DFT results

[r²SCAN] triclinic RbAg2C2O6 [P-1]: absorption cross section per particle volume (C_abs/V) for a small sphere immersed in water, 400 to 700 nm = 4.5 μm²/μm³, absorption cross section per particle volume (C_abs/V) for a small sphere immersed in water, 700 to 1350 nm = 10 μm²/μm³
[r²SCAN] tetragonal GaIrNiTi [I-4m2]: absorption cross section per particle volume (C_abs/V) for a small sphere immersed in water, 400 to 700 nm = 10 μm²/μm³, absorption cross section per particle volume (C_abs/V) for a small sphere immersed in water, 700 to 1350 nm = 2.8 μm²/μm³